Relaxed structures from a DFT study of Na on Zn's site in Zn2SnO4 (P4122)

They can include metastable forms and reference structures, such as a clean host or a free molecule. Learned potentials proposed many of the starting structures, and made any amorphous part.

A periodic cell (NaO64Sn16Zn31, charge -1), relaxed in r2SCAN with forces of up to 0.11 eV/Å left:
112
Lattice="6.133 6.133 -8.6148 6.133 -6.133 -8.6148 -6.133 6.133 -8.6148" pbc="T T T"
Zn 4.78 6.141 -23.721
O 4.562 3.211 -21.624
O 4.567 6.071 -21.59
O 7.714 3.206 -21.459
Zn 6.133 4.763 -21.544
O 2.929 4.566 -19.476
Sn 7.568 3.066 -19.387
O 6.191 4.567 -19.438
O 2.947 1.587 -19.312
O 6.196 1.569 -19.348
O 9.061 1.579 -19.307
O 2.93 7.712 -19.306
Zn 4.567 4.563 -18.31
O 7.672 0.071 -17.29
O 7.692 2.922 -17.316
O 1.658 2.977 -17.337
O 1.565 6.196 -17.283
O 1.574 9.049 -17.314
O 4.592 0.071 -17.173
Sn 3.056 1.425 -17.237
Zn 6.132 1.397 -17.231
Sn 9.207 1.426 -17.226
O 4.567 6.189 -17.18
Sn 3.067 7.564 -17.236
O 10.595 -0.014 -17.132
O 4.572 2.922 -17.146
Zn 1.559 4.567 -16.164
Zn 7.697 4.563 -16.153
O 3.204 1.58 -15.155
O 9.317 1.586 -15.151
O 3.206 7.714 -15.163
Zn 4.756 0.002 -15.082
O 6.069 1.568 -15.114
Sn -1.434 3.059 -15.077
Sn 4.697 3.066 -15.076
Zn -1.381 6.127 -15.079
Zn 4.754 6.131 -15.079
O -0.062 7.696 -15.128
Sn -1.432 9.204 -15.078
O 3.212 -1.578 -14.993
O 6.08 -1.563 -15.026
O 9.331 -1.59 -14.989
O -0.096 1.568 -14.998
O -0.058 4.571 -15.027
O 3.205 4.559 -14.992
O 6.073 4.568 -15.024
O -0.045 10.691 -15.025
Zn 1.55 1.561 -13.992
Zn 7.689 1.563 -13.995
Zn 1.555 7.691 -14.001
O 4.552 -2.921 -13.014
O 4.57 -0.056 -12.975
O -1.587 3.223 -12.997
O 4.549 3.205 -13.004
O -1.564 6.08 -12.98
O 4.559 6.073 -12.987
O 7.717 -2.91 -12.851
Sn 3.069 -1.43 -12.925
Zn 6.136 -1.379 -12.92
Sn 9.2 -1.424 -12.927
O 1.572 -0.06 -12.861
O 7.695 -0.053 -12.867
Sn 3.062 4.703 -12.921
Zn -0.005 4.753 -12.927
Zn 6.131 4.762 -12.919
O 1.561 6.076 -12.872
O 1.579 3.212 -12.835
O 7.701 3.211 -12.839
Zn -1.556 1.563 -11.867
Zn -1.557 7.697 -11.853
Zn 4.576 1.559 -11.846
O 2.926 -1.573 -10.854
O -3.201 4.543 -10.858
O 2.919 4.555 -10.854
Sn 7.564 -3.074 -10.771
O 6.189 -1.563 -10.82
Zn 1.376 -0.002 -10.768
Zn 7.512 -0.006 -10.767
Sn 1.426 3.072 -10.768
Sn 7.563 3.07 -10.77
O 0.051 4.57 -10.821
O 6.176 4.555 -10.822
Zn 1.374 6.135 -10.766
O 0.057 1.566 -10.718
O 2.925 1.582 -10.684
O 6.193 1.563 -10.719
Zn 4.572 -1.566 -9.683
Zn -1.57 4.595 -9.687
Zn 4.563 4.583 -9.679
O 1.563 0.056 -8.668
O 1.577 2.93 -8.697
O -4.464 6.118 -8.716
Na 6.132 -4.728 -8.616
O 4.566 0.063 -8.564
Zn -0.001 1.376 -8.617
Sn 3.064 1.431 -8.611
Zn 6.132 1.377 -8.616
O 4.471 -3.157 -8.511
O -1.578 2.93 -8.537
O 4.557 2.915 -8.533
Zn -4.565 4.583 -7.554
Zn 1.567 4.594 -7.545
O -0.059 1.565 -6.515
O 3.201 1.579 -6.541
Sn -1.428 3.071 -6.466
O 3.201 -1.568 -6.372
Zn 1.554 1.563 -5.366
Sn 3.064 -1.424 -4.305
O 1.564 -0.062 -4.257
Zn -1.552 1.562 -3.242
O 0.094 1.569 -2.236
Zn 1.347 0.006 -2.126

A periodic cell (NaO64Sn16Zn31, charge +1), relaxed in r2SCAN with forces of up to 0.19 eV/Å left:
112
Lattice="6.133 6.133 -8.6148 6.133 -6.133 -8.6148 -6.133 6.133 -8.6148" pbc="T T T"
O 6.038 4.654 -23.689
Zn 4.786 6.229 -23.478
O 4.548 3.225 -21.632
O 7.669 3.234 -21.472
Sn 3.07 4.702 -21.534
Zn 6.144 4.773 -21.531
O 4.56 6.073 -21.495
O 2.985 4.606 -19.457
O 8.942 1.63 -19.366
Sn 7.495 3.101 -19.397
O 6.173 4.614 -19.43
O 2.849 1.546 -19.301
O 6.141 1.581 -19.326
Sn 1.575 3.155 -19.301
O 2.944 7.679 -19.29
Zn 4.607 4.584 -18.25
O 7.841 0.079 -17.304
Sn 9.247 1.542 -17.32
O 7.696 2.949 -17.324
O 1.706 2.978 -17.3
O 1.562 6.187 -17.296
O 1.571 9.036 -17.328
O 4.646 0.044 -17.167
Sn 3.117 1.384 -17.209
Zn 6.191 1.364 -17.215
Zn 0.004 7.525 -17.23
Sn 3.066 7.561 -17.216
O 4.587 2.901 -17.148
O 4.573 6.199 -17.15
Na 0.14 1.497 -16.999
Zn 1.584 10.677 -16.153
Zn 1.557 4.607 -16.126
O 9.408 1.503 -15.239
O 3.2 7.714 -15.152
Zn 4.788 -0.02 -15.052
O 3.233 1.547 -15.145
O 6.104 1.546 -15.13
Sn 4.717 3.045 -15.079
Sn -1.443 3.11 -15.051
Zn 4.767 6.12 -15.086
Zn -1.393 6.171 -15.071
O -0.075 7.746 -15.142
Sn -1.435 9.252 -15.097
O 3.225 -1.59 -14.977
O 9.364 -1.504 -14.995
O 3.21 4.528 -15.016
O -0.071 4.61 -15.018
O 6.082 4.552 -15.017
O -0.104 1.609 -14.888
Zn 7.725 1.53 -14.021
Zn 1.6 1.566 -13.953
Zn 1.54 7.707 -14.01
O 4.553 -2.962 -12.993
O 4.591 -0.097 -12.951
O -1.601 3.243 -12.985
O 4.542 3.185 -13.017
Sn 3.036 4.677 -12.966
O 4.544 6.034 -13.028
O -1.596 6.101 -12.983
Sn 3.069 -1.446 -12.915
Zn 6.135 -1.43 -12.899
O 1.582 -0.063 -12.855
O 7.693 -0.083 -12.859
O 7.741 3.171 -12.868
Zn 6.128 4.731 -12.935
Zn -0.023 4.78 -12.911
O 1.558 6.085 -12.892
O 7.709 -2.959 -12.756
O 1.555 3.218 -12.837
Zn 4.36 7.638 -11.959
Zn 4.573 1.545 -11.856
Zn -1.579 7.703 -11.864
Zn -1.541 1.605 -11.823
O 2.911 -1.575 -10.852
O -3.195 4.525 -10.851
O 6.222 4.467 -10.888
O 2.912 4.562 -10.895
O 6.195 -1.667 -10.785
Zn 1.397 0.025 -10.765
Zn 7.502 0.002 -10.767
Sn 7.605 3.009 -10.8
Sn 1.427 3.088 -10.769
O 0.061 4.594 -10.818
Zn 1.363 6.159 -10.79
O 6.193 1.534 -10.722
O 0.069 1.584 -10.702
O 2.933 1.603 -10.681
Zn 4.584 4.438 -9.872
Zn 4.539 -1.514 -9.677
Zn -1.557 4.563 -9.686
O 4.766 6.425 -9.377
O 1.57 0.079 -8.665
O 1.576 2.958 -8.698
O -4.443 6.108 -8.684
O 4.56 0.101 -8.556
Zn 0.003 1.391 -8.61
Sn 3.056 1.465 -8.611
O 4.517 -3.111 -8.498
O -1.575 2.92 -8.524
O 4.539 2.98 -8.548
Zn 1.556 -1.539 -7.544
Zn 1.571 4.604 -7.545
O -0.049 1.562 -6.501
O 3.196 1.632 -6.542
Sn -1.425 3.058 -6.459
O 3.18 -1.556 -6.359
O -0.029 4.544 -6.386
Zn 1.557 1.543 -5.363
Sn 3.041 -1.409 -4.294
O 1.526 -0.035 -4.167
Zn 1.346 -0.088 -2.046
O -0.54 1.025 -1.815

A periodic cell (NaO64Sn16Zn31, atomic moments summing to 0.9 μB), relaxed in r2SCAN with forces of up to 0.21 eV/Å left:
112
Lattice="6.133 6.133 -8.6148 6.133 -6.133 -8.6148 -6.133 6.133 -8.6148" pbc="T T T"
Zn 4.763 6.141 -23.714
O 4.567 3.216 -21.624
O 4.574 6.074 -21.606
O 7.713 3.204 -21.459
Zn 6.135 4.748 -21.543
O 2.934 4.573 -19.483
Sn 7.572 3.064 -19.39
O 6.192 4.569 -19.449
O 2.95 1.586 -19.313
O 6.199 1.569 -19.345
O 9.066 1.57 -19.301
O 2.935 7.711 -19.306
Zn 4.57 4.567 -18.314
O 7.669 0.076 -17.289
O 7.68 2.925 -17.318
O 1.665 2.982 -17.338
O 1.565 6.198 -17.287
O 1.573 9.049 -17.318
O 4.595 0.077 -17.174
Sn 3.066 1.443 -17.241
Zn 6.132 1.411 -17.231
Sn 9.197 1.443 -17.221
O 4.568 6.188 -17.178
Sn 3.069 7.565 -17.237
O 10.583 -0.029 -17.114
O 4.583 2.925 -17.145
Zn 1.561 4.572 -16.164
Zn 7.694 4.567 -16.149
O 3.197 1.57 -15.162
O 3.206 7.711 -15.167
Zn 4.751 0.003 -15.082
O 6.065 1.57 -15.118
O 9.314 1.586 -15.149
Sn -1.445 3.067 -15.076
Sn 4.691 3.063 -15.073
Zn -1.382 6.131 -15.078
Zn 4.748 6.134 -15.081
O -0.064 7.701 -15.129
Sn -1.442 9.198 -15.076
O 3.209 -1.573 -14.997
O 6.075 -1.562 -15.024
O 9.334 -1.581 -14.992
O -0.105 1.561 -14.989
O -0.058 4.568 -15.022
O 3.206 4.555 -14.988
O 6.071 4.569 -15.014
O -0.053 10.697 -15.029
Zn 1.548 1.555 -13.983
Zn 7.682 1.564 -13.992
Zn 1.555 7.689 -14.004
O 4.555 -2.925 -13.015
O 4.569 -0.06 -12.978
O -1.585 3.226 -12.996
O 4.551 3.204 -13.003
O -1.565 6.078 -12.982
O 4.559 6.062 -12.986
O 7.716 -2.906 -12.851
Sn 3.073 -1.441 -12.928
Zn 6.136 -1.384 -12.922
Sn 9.2 -1.426 -12.932
O 1.571 -0.071 -12.863
O 7.697 -0.054 -12.866
Sn -3.068 4.708 -12.918
Zn -0.004 4.748 -12.927
Sn 3.057 4.693 -12.918
Zn 6.13 4.748 -12.92
O 1.562 6.073 -12.869
O 1.576 3.207 -12.834
O 7.698 3.216 -12.836
Zn -1.552 1.567 -11.866
Zn -1.551 7.696 -11.856
Zn 4.575 1.556 -11.843
O 2.925 -1.577 -10.858
O -3.203 4.552 -10.857
Sn 7.574 -3.067 -10.77
O 6.189 -1.564 -10.826
Zn 1.383 0 -10.767
Zn 7.513 -0.001 -10.769
Sn 1.431 3.072 -10.771
Sn 7.572 3.065 -10.77
O 0.056 4.572 -10.824
O 2.923 4.561 -10.849
O 6.184 4.566 -10.818
Zn 1.38 6.136 -10.766
O 0.06 1.567 -10.718
O 2.924 1.579 -10.679
O 6.194 1.568 -10.719
Zn 4.571 -1.561 -9.684
Zn -1.566 4.591 -9.689
Zn 4.563 4.571 -9.681
O 1.562 0.056 -8.669
O 1.576 2.931 -8.7
O -4.454 6.104 -8.732
Na 6.131 -4.722 -8.617
O 4.566 0.064 -8.56
Zn -0.002 1.377 -8.616
Sn 3.063 1.431 -8.607
Zn 6.132 1.379 -8.616
O 4.465 -3.152 -8.509
O -1.577 2.932 -8.534
O 4.559 2.916 -8.529
Zn -4.563 4.57 -7.551
Zn 1.563 4.59 -7.545
O -0.061 1.567 -6.515
O 3.196 1.579 -6.54
Sn -1.433 3.07 -6.464
O 3.196 -1.56 -6.366
Zn 1.549 1.567 -5.366
O 1.557 -0.059 -4.242
Zn -1.552 1.556 -3.25
O 0.1 1.561 -2.244
Zn 1.367 0.01 -2.132

A periodic cell (NaO64Sn16Zn31, charge -1), relaxed in r2SCAN with forces of up to 0.25 eV/Å left:
112
Lattice="6.133 6.133 -8.6148 6.133 -6.133 -8.6148 -6.133 6.133 -8.6148" pbc="T T T"
Zn 4.742 6.131 -23.7
O 4.553 3.199 -21.622
O 4.557 6.07 -21.586
Sn 3.067 4.695 -21.536
Zn 6.132 4.744 -21.53
O 7.72 3.159 -21.444
O 2.927 4.56 -19.468
Sn 7.564 3.059 -19.382
O 6.178 4.545 -19.412
O 2.931 1.578 -19.308
O 6.191 1.56 -19.331
O 9.054 1.563 -19.296
O 2.932 7.712 -19.298
Zn 4.573 4.576 -18.299
O 1.586 0.059 -17.295
O 7.694 0.058 -17.283
O 1.6 2.932 -17.318
O 7.696 2.921 -17.317
O 1.568 6.193 -17.278
O 1.579 9.065 -17.312
O 4.586 0.049 -17.206
O 10.676 0.044 -17.202
Sn 3.096 1.436 -17.236
Zn 6.136 1.377 -17.226
Sn 9.193 1.433 -17.23
O 4.584 2.945 -17.17
O 4.565 6.2 -17.176
Sn 3.066 7.57 -17.228
Zn 7.691 4.566 -16.169
Zn 1.56 4.565 -16.142
O -0.185 1.549 -15.246
O 3.346 1.55 -15.226
O 9.291 1.587 -15.168
O 3.208 7.707 -15.163
Zn 4.751 0.016 -15.072
O 6.107 1.575 -15.129
Sn -1.459 3.068 -15.102
Sn 4.715 3.069 -15.088
Zn -1.377 6.13 -15.081
Zn 4.751 6.132 -15.074
O -0.064 7.699 -15.135
Sn -1.437 9.2 -15.075
O 3.202 -1.591 -14.979
O 6.067 -1.561 -15.018
O 9.333 -1.578 -14.99
O -0.074 4.568 -15.041
O 3.213 4.562 -14.991
O 6.081 4.577 -15.026
O -0.064 10.691 -15.028
Na 1.557 1.557 -14.002
Zn 7.692 1.556 -13.992
Zn 1.557 7.692 -14.003
O 4.569 -2.938 -13.003
O 4.57 -0.074 -12.957
O -1.593 3.201 -13.019
O 4.564 3.212 -13.007
O -1.562 6.067 -12.98
O 4.578 6.082 -12.972
Sn 3.068 -1.457 -12.898
Zn 6.131 -1.377 -12.915
O 7.7 -0.064 -12.86
Sn 3.072 4.716 -12.912
Zn 0.015 4.75 -12.926
Zn 6.132 4.751 -12.923
O 1.575 6.105 -12.867
O 7.712 -2.931 -12.835
O 1.55 -0.182 -12.751
O 7.707 3.207 -12.834
O 1.551 3.345 -12.769
Zn -1.544 1.562 -11.853
Zn 4.566 1.56 -11.858
Zn -1.548 7.683 -11.846
Zn 4.567 7.691 -11.829
O -3.204 4.551 -10.857
Sn 7.573 -3.066 -10.763
O 2.949 -1.624 -10.825
O 6.202 -1.567 -10.815
Zn 1.367 -0.007 -10.765
Zn 7.513 0 -10.765
Sn 1.437 3.091 -10.756
Sn 7.571 3.067 -10.768
O 0.051 4.583 -10.792
O 2.943 4.581 -10.831
O 6.2 4.565 -10.821
Zn 1.376 6.135 -10.772
O 6.198 -4.566 -10.709
O 0.058 1.584 -10.703
O 2.934 1.599 -10.68
O 6.194 1.568 -10.718
Zn 4.575 -1.557 -9.69
Zn -1.56 4.571 -9.69
Zn 4.575 4.571 -9.697
O 1.568 0.063 -8.674
O 1.578 2.932 -8.686
Zn 6.125 -4.767 -8.617
O 4.508 -3.184 -8.559
O 4.565 0.07 -8.566
Zn -0.001 1.385 -8.618
Sn 3.065 1.441 -8.621
Zn 6.133 1.38 -8.617
O -1.581 2.928 -8.525
O 4.56 2.927 -8.528
Zn -4.571 4.589 -7.531
Zn 1.551 4.586 -7.538
O -0.061 1.571 -6.515
O 3.202 1.58 -6.548
Sn -1.439 3.07 -6.456
O 3.195 -1.564 -6.378
Zn 1.556 1.556 -5.383
Sn 3.068 -1.437 -4.31
O 1.57 -0.06 -4.252
Zn 1.385 -0.002 -2.15

A periodic cell (NaO64Sn16Zn31, charge +1), relaxed in r2SCAN with forces of up to 0.25 eV/Å left:
112
Lattice="6.133 6.133 -8.6148 6.133 -6.133 -8.6148 -6.133 6.133 -8.6148" pbc="T T T"
Zn 4.688 6.119 -23.693
O 6.062 4.561 -23.591
O 4.527 3.167 -21.61
O 4.589 6.028 -21.562
O 7.693 3.402 -21.527
Zn 6.012 4.614 -21.513
Sn 3.054 4.674 -21.507
O 6.18 4.602 -19.458
O 6.182 1.645 -19.356
Sn 7.591 3.119 -19.438
O 2.945 4.514 -19.425
O 2.928 1.543 -19.255
O 9.043 1.652 -19.331
O 2.94 7.698 -19.292
Zn 4.559 4.528 -18.256
O 7.647 2.981 -17.366
O 7.636 0.094 -17.288
Zn 6.109 1.452 -17.255
O 1.57 6.192 -17.289
O 1.593 9.037 -17.288
O 4.6 0.039 -17.171
O 10.601 0.047 -17.208
Sn 3.043 1.316 -17.208
Sn 9.142 1.457 -17.247
O 1.608 2.864 -17.216
Zn 0.002 7.518 -17.219
Sn 3.085 7.548 -17.229
O 4.571 6.142 -17.145
O 4.467 2.844 -17.003
Zn 1.535 4.622 -16.182
Zn 7.674 4.559 -16.117
Zn 1.552 10.682 -16.102
O -0.306 1.54 -15.289
O 9.209 1.612 -15.187
O 3.227 7.644 -15.152
Zn 4.974 -0.09 -15.122
O 6.078 1.573 -15.105
Zn -1.368 6.122 -15.061
Zn 4.757 6.108 -15.058
O -0.061 7.703 -15.119
Sn -1.448 9.194 -15.075
O 9.335 -1.577 -14.969
O 3.245 1.131 -14.951
Sn 4.725 3.051 -14.963
O -0.071 4.521 -15.031
O 6.059 4.558 -14.98
O 3.132 4.402 -14.924
Na 1.447 2.401 -14.541
O 2.258 0.487 -13.982
Zn 1.569 7.734 -14.022
Zn 7.686 1.551 -13.941
Sn 3.138 -1.328 -13.066
O 4.543 -2.925 -12.997
O -1.613 3.186 -13.024
O -1.565 6.056 -12.964
O 4.572 6.08 -12.964
Zn 6.169 -1.47 -12.868
O 4.717 -0.089 -12.933
O 4.527 3.205 -12.937
Sn -3.067 4.682 -12.891
Zn -0.005 4.77 -12.898
Zn 6.135 4.762 -12.872
O 7.715 -2.959 -12.779
O 7.711 -0.08 -12.832
O 7.688 3.205 -12.808
Sn 3.041 4.761 -12.844
O 1.565 6.178 -12.841
O 1.518 3.408 -12.715
Zn -1.547 1.555 -11.863
Zn 4.566 1.537 -11.815
Zn -1.583 7.656 -11.833
O 2.854 -1.395 -10.991
O 6.214 -1.595 -10.759
Zn 7.499 -0.001 -10.762
O -3.21 4.542 -10.823
O 0.024 4.58 -10.754
O 2.915 4.607 -10.781
O 6.187 4.553 -10.796
Zn 1.307 6.153 -10.756
O 6.188 -4.574 -10.671
Sn 7.586 -3.092 -10.694
O 0.092 1.527 -10.741
O 2.895 1.554 -10.679
O 6.191 1.56 -10.689
Sn 1.421 3.092 -10.738
Sn 7.567 3.056 -10.739
Zn 1.354 -0.01 -10.602
Zn 4.541 -1.514 -9.726
Zn -1.576 4.526 -9.659
Zn 4.562 4.57 -9.686
O 1.575 2.917 -8.68
O -4.603 6.133 -8.655
Zn 6.057 -4.819 -8.628
O 4.412 -3.128 -8.588
O 1.564 0.061 -8.603
O 4.561 0.068 -8.555
Zn -0.002 1.373 -8.591
Sn 3.068 1.441 -8.598
O -1.531 2.861 -8.528
O 4.555 2.927 -8.521
Zn 1.595 4.591 -7.567
Sn 4.588 -3.049 -6.505
O -0.029 1.51 -6.483
O 3.21 1.578 -6.532
O -2.852 4.433 -6.465
O 3.169 -1.536 -6.353
Sn -1.391 2.993 -6.445
O 0.015 4.476 -6.386
Zn 1.584 1.54 -5.352
O 1.574 -0.066 -4.216
Zn -1.55 1.576 -3.214
Zn 1.36 -0.021 -2.142

A periodic cell (NaO64Sn16Zn31, atomic moments summing to 0.9 μB), relaxed in r2SCAN with forces of up to 0.14 eV/Å left:
112
Lattice="6.133 6.133 -8.6148 6.133 -6.133 -8.6148 -6.133 6.133 -8.6148" pbc="T T T"
Zn 4.723 6.124 -23.701
O 6.074 4.563 -23.634
O 4.564 3.206 -21.619
O 4.568 6.071 -21.596
Sn 3.066 4.704 -21.534
Zn 6.126 4.718 -21.532
O 7.718 3.157 -21.447
O 2.928 4.558 -19.467
Sn 7.561 3.057 -19.381
O 6.18 4.547 -19.417
O 2.93 1.574 -19.315
O 6.187 1.554 -19.324
O 9.054 1.562 -19.303
O 2.932 7.708 -19.304
Zn 4.576 4.579 -18.301
O 1.573 0.059 -17.295
O 7.691 0.051 -17.288
O 1.589 2.924 -17.313
O 7.7 2.917 -17.313
O 1.565 6.188 -17.285
O 1.578 9.061 -17.313
O 4.584 0.043 -17.206
O 10.685 0.043 -17.2
Sn 3.092 1.429 -17.24
Zn 6.134 1.373 -17.226
Sn 9.193 1.421 -17.236
O 4.578 2.94 -17.176
O 4.57 6.197 -17.176
Sn 3.066 7.564 -17.231
Zn 7.685 4.564 -16.167
Zn 1.56 4.57 -16.147
O -0.186 1.534 -15.258
O 3.338 1.542 -15.224
O 9.295 1.582 -15.169
O 3.209 7.705 -15.162
Zn 4.743 0.012 -15.078
O 6.106 1.568 -15.14
Sn -1.459 3.061 -15.104
Sn 4.713 3.063 -15.094
Zn -1.372 6.126 -15.086
Zn 4.749 6.13 -15.078
O -0.06 7.693 -15.138
Sn -1.429 9.195 -15.083
O 3.197 -1.59 -14.981
O 6.065 -1.555 -15.019
O 9.34 -1.575 -14.994
O -0.07 4.56 -15.038
O 3.21 4.555 -14.993
O 6.079 4.575 -15.025
Na 1.551 1.549 -14.002
Zn 7.688 1.555 -13.998
Zn 1.559 7.685 -14.007
O 4.568 -2.941 -13.002
O 4.562 -0.072 -12.964
O -1.584 3.195 -13.021
O 4.556 3.209 -13.009
O -1.551 6.06 -12.981
O 4.579 6.077 -12.977
Sn 3.065 -1.464 -12.9
Zn 6.129 -1.376 -12.92
O 7.696 -0.061 -12.863
Zn 0.014 4.738 -12.925
Sn 3.065 4.714 -12.912
Zn 6.132 4.742 -12.926
O 1.567 6.103 -12.867
O 7.713 -2.931 -12.842
O 7.708 3.204 -12.841
O 1.541 3.34 -12.779
O 1.536 -0.192 -12.744
Zn 4.575 1.558 -11.856
Zn -1.544 1.556 -11.847
Zn -1.546 7.677 -11.846
Zn 4.567 7.684 -11.834
O -3.205 4.551 -10.858
Sn 7.571 -3.067 -10.765
O 2.947 -1.618 -10.826
O 6.2 -1.568 -10.824
Zn 1.381 -0.015 -10.757
Zn 7.514 -0.002 -10.767
Sn 1.434 3.091 -10.761
Sn 7.568 3.062 -10.771
O 0.047 4.582 -10.8
O 2.945 4.576 -10.828
O 6.2 4.566 -10.827
Zn 1.378 6.131 -10.777
O 6.194 -4.575 -10.701
O 0.064 1.572 -10.705
O 2.927 1.586 -10.691
O 6.192 1.562 -10.719
Zn 4.581 -1.556 -9.694
Zn -1.561 4.568 -9.694
Zn 4.582 4.571 -9.7
O 1.562 0.056 -8.685
O 1.579 2.928 -8.688
Zn 6.122 -4.753 -8.629
O 4.52 -3.192 -8.564
O 4.568 0.062 -8.566
Zn -0.004 1.39 -8.618
Sn 3.069 1.434 -8.622
Zn 6.134 1.378 -8.62
O -1.579 2.925 -8.531
O 4.56 2.924 -8.536
Zn -4.573 4.583 -7.539
Zn 1.547 4.583 -7.539
O -0.056 1.567 -6.523
O 3.204 1.576 -6.545
Sn -1.436 3.068 -6.461
O 3.196 -1.569 -6.386
Zn 1.554 1.552 -5.387
Sn 3.07 -1.443 -4.314
O 1.569 -0.061 -4.252
Zn 1.392 -0.009 -2.153
